According to optB86b-vdW, MgAl2Ge2 (space group P-3m1) has a net moment of 0.00 μB/atom.
According to optB86b-vdW, BiHgP (space group #156) has a density of 9.26 g/cm³, an energy above competing phases of 125 meV/atom and a states at Fermi level of 0.28 per eV per atom.
According to DD-r2SCANH with spin-orbit coupling, wurtz-stannite Ag₂GeHgS₄ has a calculated band gap of 1.47 eV.
According to HSE06, As₆Ca₅In₂ (space group #55) has a calculated least direct gap of 0.93 eV.
At the Boltzmann equation in r2SCAN+U level, Li₄MnNi₃O₁₆P₄ (space group #6) (remark: without scattering by spins) shows a ratio of the best direction's lattice thermal conductivity to the worst's at 300 K by the Boltzmann equation in r2SCAN+U of 1.28, a lattice thermal conductivity in its worst direction at 300 K by the Boltzmann equation in r2SCAN+U of 3.25 W/(m K) and a mean lattice thermal conductivity in r2SCAN+U at 300 K of 3.75 W/(m K).
At the r2SCAN level, the (001) face of Cu₄YZn₈ (space group #139) shows a surface energy of 1.37 J/m2.
According to Meep, on r2SCAN with the gap of HSE06, Ca2ZrO4 (space group Pbam) has a wire-grid extinction ratio at 193 nm of 6.3 dB and a wire-grid transmittance at 193 nm of 59 %.
According to r2SCAN, GeO₈Zr₃ (space group #121) has an electronic permittivity by r2SCAN of 4.78.